Calculated properties

crystal & space group & case & method & remark & result \\
\hline
amorphous indium-gallium oxide (1:5 In:Ga) & - & Ga atom (bonded to 4 O; to 5 O without the defect; 2.27 Å from the defect) at an O vacancy (charge +2; the missing O was bonded to 4 Ga; nearest metals Ga at 2.1 Å, Ga at 2.3 Å, Ga at 2.4 Å, Ga at 2.7 Å and Ga at 3.1 Å) & LAK on r²SCAN geometries & such values missed their lab check; a learned potential made the glass; includes a lasting rearrangement of the glass & ⁷¹Ga quadrupolar coupling constant C_Q -16.7 MHz \\
zinc-blende GaAs & F-43m & Cu on Ga's site next to interstitial H, net spin 1 μB at charge 0 and 0 μB at charge -1 & r2SCAN & depends on the cell's size; from an extrapolated curve; such barriers missed their lab check, and real ones can be far lower & classical hole capture barrier at charge -1 from the configuration coordinate diagram 0.06 eV \\
La$_{2}$O$_{3}$ in the amorphous state & - & reaction La-O + CH3OH → La-OCH3 + H-O of one molecule with one La-O bond, isolated glass, no molecule, typical La–O bond 2.41 Å, attacked La with 6 O, leaving O bonded to 4 La, angles to the bond 95°, 98° and 110° & r²SCAN+rVV10 & a learned potential made the glass & net charge on the attacked La by Bader partitioning 2.06 e; Bader charge of the leaving oxygen -1.40 e \\
regular near-interface Si-N bond for nitrided SiO$_{2}$ on polar-face 4H-SiC & - & 1.6 Å into the amorphous SiO2 from interface 1, the Si face, (0001), of 4H-SiC against nitrided SiO2, total charge 0, reaction: Si-N + H2 → Si-H + H-N & r²SCAN + harmonic transition-state theory & one path at one site in one model; may include a change elsewhere in the stack; only H's modes are counted; no tunnelling; not checked against measurements & forward H/D kinetic isotope effect at 125 °C 1.5; forward H/D kinetic isotope effect at 400 °C 1.8; H/D KIE for the reverse step at 125 °C 4.4; H/D KIE for the reverse step at 400 °C 2.5 \\
Si(100)-(2×1), with one OH and one H on each dimer, and every OH on the same side of the row & - & O atom (in a molecule with no bond to the surface; bonded to H and C; donating an H bond to O) of intact adsorbed CF3COOH, coverage 0.85 per nm² & PBEsol ΔSCF on r²SCAN+rVV10 geometries & the surface is metastable, as it has a lower form; at best metastable, as a reacted form is lower; less sure, as electrons probably drifted into a level that the hole pulls down & binding energy E$_{b}$ of the oxygen 1s level with respect to the vacuum level of the surface without adsorbates (calibrated to one measured line) 538.54 eV \\
aqueous-phase oxidation of Zn(OH)(H$_{2}$O)$_{2}$-TeH (a model cluster for ZnTe) with H$_{2}$O$_{2}$ at the Zn-Te bond & - & 3 additional explicit water molecules, 1 M etchant, single-step oxidation, alternative to the lowest pathway found & LC-ωPBE-D3(BJ)/SMD//B3LYP-D4 & this method missed its lab check; the metal has fewer neighbors than in many solids, so may react far more easily than its film; the metal may hold too few waters; ωB97M-V's barriers on metals are below measured ones & overall free-energy barrier ΔG‡ (25 °C, largest climb from the reactants or any earlier minimum) 129.2 kJ mol⁻¹ \\
clean Ir(111) & - & band of the Ir-H stretch of IrH bonded to 9 Ir (one mode per cell) at the reacting site before the step Me* + H* → CH4 (earlier: CH4 dissociates at a bond to H), 1.0 nm² surface cell & r²SCAN+rVV10 & - & d$_{avg}$ of the bonds involved in the stretching mode 1.591 angstrom; longitudinal interatomic force constant (Cartesian IFC) of the bond 16.6 eV/Å² \\
extra manganese atom in fluorosilicate glass (SiOF) with F content of 7% & - & charge state q = +1, electron chemical potential at midgap, average over the cells' most stable sites & HSE06 on r²SCAN geometries & not checked against measurements; the glass is a bond-switching model & solution energy relative to an isolated Mn atom -1.15 eV \\
amorphous indium gallium zinc oxide with an atomic ratio of In:Ga:Zn = 3:1:1 & - & In atom (bonded to 6 O; 2.93 Å from the defect) at an O vacancy holding two H (charge 0; as two H on metals; the missing O was bonded to 2 In and 1 Ga; nearest metals In at 1.8 Å, Ga at 2.0 Å, In at 2.9 Å, Zn at 3.1 Å and In at 3.3 Å) & LAK on r²SCAN geometries & such values missed their lab check, which had only other elements; a learned potential made the glass; includes a lasting rearrangement of the glass & ¹¹⁵In NMR quadrupolar coupling parameter C_Q 152 MHz \\
RbNbO$_{3}$ ilmenite & - & zero applied stress & PBEsol & not checked against measurements; the perovskite cell is probably only metastable; the ilmenite-type cell's phonons weren't tested & energy above the perovskite phase -102.5 meV per formula unit \\
an extra Ar atom in amorphous WN & - & mean over cells & r2SCAN & not checked against measurements; a most stable site has a host atom moved to another place, and a lower one may have been missed; a learned potential made the glass & zero-point correction to the solution energy at the most stable site (from Ar gas) 0.04 eV \\
α-cristobalite SiO$_{2}$(101) with 4.9 NH$_{2}$ per 100 Å² & - & etch step (*O)3SiF + HF(g) + HF(g) → (*O)2SiF2 + *OH + HF(g) (HF breaking the Si-O back bond, with a second HF as the proton's relay), cell area 1.63 nm² & transition-state theory on HSE06-D3(BJ)//r²SCAN+rVV10 with a ωB97M-V cluster correction & r2SCAN+rVV10 missed its lab check on barriers; the products lie above the transition state; the surface is metastable, as it has a lower form & log10 of the forward rate constant (s⁻¹) at 25 °C, starting from the adsorbed reactant -11.3; log10 of the forward rate constant (s⁻¹) at 250 °C, starting from the adsorbed reactant -1.4; log10 of the forward rate constant (s⁻¹) at 600 °C, starting from the adsorbed reactant 3.9 \\
isolated Sn atom adsorbed on the basal plane of single-layer 1T-ZrS$_{2}$ & - & - & r²SCAN+rVV10 & this method missed its lab check on metal adatoms; may depend on the cell and k-mesh & adsorption energy referenced to the isolated gas-phase atom (negative if bound) -2.491 eV \\
reaction Ni(iPr-amd)2* → Ni(CH$_{3}$CH(CH$_{3}$)NC(CH$_{3}$)NC(CH$_{3}$)CH$_{3}$)(iPr-amd)* + H* on Al/Ni-terminated NiAl(110) precovered with 7.3 CH$_{3}$ per nm² & - & 1.64 nm² cell, iPr-amd: N,N'-diisopropylacetamidinate & harmonic transition-state theory on RPBE//rev-vdW-DF2 & may be too fast, as any rise to the separated fragments isn't counted & log10 γ (reaction probability per gas-phase collision with the surface, no blocking by the layer, 300 °C) -29.4 \\
bare Ni(111) & - & surface Ni atom (bonded to H and 9 Ni, and to C of the adsorbate; level with the adsorbate-free surface's top heavy atom; one of 2 alike) beside the adsorbed product of the step ZnEt2 → ZnEt* + Et*, coverage 1.20 per nm² & r²SCAN ΔSCF on r²SCAN+rVV10 geometries & its lab check passed, but had no case like this; the product may have lower forms; about the mean of a spin-split line & Ni 2p3/2 CLS relative to the substrate component -0.15 eV; Ni 2p3/2 initial-state shift vs. the substrate line -0.17 eV; final-state term of ΔE$_{B}$(Ni 2p3/2) relative to the substrate peak 0.02 eV \\
amorphous Al$_{2}$O$_{3}$/amorphous SiO$_{2}$ heterostructure & - & O atom (bonded to 1 Si at 1.66 Å and 2 Al at 1.79 to 1.93 Å; 3.3 Å from the defect's centre; 0.2 Å into the amorphous Al2O3 from the interface) at an O vacancy with added 2 H (charge 0; 0.8 Å into the amorphous Al2O3 from the interface) in a stack & HSE06 & one small model of the interface & oxygen partial atomic charge (IAO scheme, ground state) -0.90 e \\
clean m-HfO$_{2}$($\bar{1}$11) & - & C atom (bonded to O and Co, and to O of the surface) of intact adsorbed dicobalt hexacarbonyl tert-butylacetylene, surface concentration Γ = 0.76 nm⁻² & r²SCAN on r²SCAN+rVV10 geometries & at best metastable, as a reacted form is lower; less sure, as electrons probably drifted into a level that the hole pulls down & Q$_{Bader}$ of C (final state, incl. core-hole charge) 0.47 e; number of electrons gained by the adsorbate on core-hole formation from Bader analysis, which overestimates the charge transfer 0.70 \\
hafnon (hafnium silicate) & - & nitrogen incorporated on the oxygen sublattice paired with an oxygen vacancy defect, charge +2, Cs symmetry, atom: the defect's N, with 1 Si and 2 Hf as neighbours & r2SCAN & - & Einstein wavenumber ν̃_E in the stiffest direction with the remaining atoms held fixed 764 1/cm; ν̃_E (intermediate-stiffness axis, all other atoms fixed) 483 1/cm; single-atom vibrational frequency in the softest direction with all other atoms frozen 376 1/cm \\
SiCl$_{2}$* → SiCl* + Cl* on O-precovered Co/Si-terminated CoSi(100) (10.2 O/nm²) & - & supercell area of 1.17 nm² & optB88-vdW//rev-vdW-DF2 & the same calculation in rev-vdW-DF2 missed its lab check on clean surfaces' barriers; the surface itself rearranges; the layer rearranges into a lower form than its reference; the saddle has no imaginary mode on a rigid slab; counts from the reactant's rearranged layer; may include a further rebuilding of the surface; the top lies below the separated reactants or products & E$_{TS}$ − E$_{IS}$, with the adsorbed reactant as initial state -0.01 eV \\
CaF$_{2}$ (calcium fluoride) & #225 & hafnium in an interstitial position, ground-state configuration along the migration path & PBEsol & a rival form or path lies close; not checked against measurements & Ω$_{rel}$ for q = +2 with E$_{F}$ at the valence-band maximum 23.2 Å³; defect relaxation volume in charge state +2 at E$_{F}$ = E$_{CBM}$ 44.9 Å³ \\
an O vacancy with added N near the interface of SiO2 on the polar faces of Al0.25Ga0.75N & - & 1.0 Å into the amorphous SiO2 from interface 1, the metal face, (0001), of Al0.25Ga0.75N against SiO2 & HSE06 & one site in one model; one charge is only metastable; this method missed its lab check & Fermi level position above the Al$_{0.25}$Ga$_{0.75}$N VBM where the stable charge state changes between +3 and +2 -0.18 eV \\
cubic boron arsenide & #216 & zinc incorporated on the boron sublattice, charge-state-specific ground-state geometry & HSE06 & not checked against measurements & elastic dipole P at charge -1, Fermi level at the valence band maximum, with P$_{ij}$ = P δ$_{ij}$ (positive for expansion of the host) 13.2 eV \\
Si4O5N2 on Si(001) & - & O atom (bonded to 2 Si at 1.61 to 1.65 Å with an angle of 153°; 2.4 Å from the defect's centre; 0.3 Å into the amorphous Si4O5N2 from the interface) at interstitial H (charge -1; 1.0 Å into the Si from the interface) in a stack & HSE06 ΔSCF & atoms' shifts narrowly missed their lab check; one small model of the interface; a bond of the stack has broken & O 1s core-level shift (CLS) referenced to the same atom in the defect-free cell -0.44 eV \\
the aqueous cleavage of the Sc-O bond of ScF2(H2O)-OSc(OH)2(H2O) (a cluster model of Sc2O3) by water & - & 3 further explicit waters, in pure water, hydrolysis & ωB97M-V/C-PCM//B3LYP-D4 & this method missed its lab check; the metal has fewer neighbors than in many solids, so may react far more easily than its film; the metal may hold too few waters; ωB97M-V's barriers on metals are below measured ones; forms with a further bridge, which can be much lower, were left out & overall free-energy barrier ΔG‡ (25 °C, largest climb from the reactants or any earlier minimum) 51.0 kJ mol⁻¹; base-10 logarithm of the per-bond Eyring rate (s⁻¹) in neat water at 25 °C 3.9 \\